First-principles data

compound & space group & case & method & result \\
\hline
Ga2PAs & Pmn21 & - & PBE & volumetric mass density 4.582 g/cm3; nearest-neighbor distance averaged over all atoms 2.407 Å; cell parameter a 3.979 Å; b lattice parameter 7.963 Å; lattice parameter c 5.612 Å; mean nearest-neighbour (NN) distance of gallium for a coordination number of 4 2.436 Å \\
monoclinic ZrNbTi$_2$Ge$_4$ & #10 & 2/2 SL & PBEsol & volumetric mass density 7.082 g/cm3; nearest-neighbor distance averaged over all atoms 2.637 Å; cell parameter a 4.798 Å; b lattice parameter 3.753 Å; lattice parameter c 14.89 Å; angle between the a and c axes of the conventional cell 93.85 degrees \\